## monoclinic Ca3Ti8SnF40 (calcium titanium tin fluoride) in No. 8
PBE0 results
E_f: -3.59 eV per atom

## C49 ZrSi2
DFT-r2SCAN results
E_f: -0.66 eV per atom
expt.: formation enthalpy -159.4 kJ/mol (orthorhombic, 298 K)

## orthorhombic Pr3UO7 (praseodymium uranium oxide) in No. 63
DFT-HSE06 results
E_f: -3.58 eV per atom

## orthorhombic HgBiAs (mercury bismuth arsenide) in No. 39
r2SCAN+rVV10 results
E_f: 0.00 eV per atom